orthorhombic In4AlP4Sb (Imm2), +0.75% strain applied along the [010] axis
functional: PBEsol
calculated minimum direct energy gap: 0.303 eV

rhombohedral RbAg2RhF6 (R-3)
functional: r²SCANh
calculated minimum direct energy gap: 3.428 eV

tetragonal Ga2AlNP2 (I-4m2)
functional: r²SCAN+rVV10
calculated minimum direct energy gap: 1.044 eV

NaCd2AlS4 (I-42m)
functional: PBEsol
calculated minimum direct energy gap: 1.982 eV

rhombohedral CsNa2RhCl6 (R-3)
functional: DD-RSH-CAM
calculated minimum direct energy gap: 6.805 eV

ferroelectric LiTaO3 (R3c), +1.5% uniaxial strain along [0001]
functional: mBJ
calculated minimum direct energy gap: 5.123 eV
experiment: unstrained LiTaO3 (R3c): smallest direct gap = 4.9 eV (298 K)

orthorhombic Ga3AlAs2Sb2 (Cmm2)
functional: LAK
calculated minimum direct energy gap: 0.799 eV

cubic LiCa4Ga3N6 (Im-3m)
functional: SOGGA11-X
calculated minimum direct energy gap: 3.864 eV